Calculated properties

[r2SCAN] Si dangling bond (backed by two Ge and one Si) with added CH3 near the interface of HfO2/SiO2 on Si0.75Ge0.25(001) strained to Si, 0.6 Å into the Si0.75Ge0.25 from interface 4, the lower (001) face of Si0.75Ge0.25 against SiO2 (remark: one site in one model; shallow levels aren't counted; a lower structure may be missing): stable charge across the gap of Si0.75Ge0.25 = 0.00 e
[HSE06] O vacancy near the interface of SiO2 on Si0.75Ge0.25(001) at the in-plane lattice constant of Si, 5.6 Å into the amorphous SiO2 from interface 2, at a site bonded to 2 Si (remark: one site in one model; shallow levels aren't counted): stable charge across the gap of Si0.75Ge0.25 = 0.00 e